When HfTi2V3N6 (C2/m) (+1% uniaxial strain along [001]) is calculated with PET-OMAD-S (machine-learned potential), the volume is 9.3 A^3/atom.